First-principles data

Compound; System; Functional; Remark; Shortest interfacial Pt-Ru bond, adsorbate Pt to substrate Ru [angstrom]
MeCpPtMe3/Ru(0001) (clean surface); coverage 0.99 per nm², intact; vdW-DF2; "partly dissociated, with a bond stretched by over 18%; at best metastable, as a reacted form is lower in r2SCAN+rVV10"; 2.72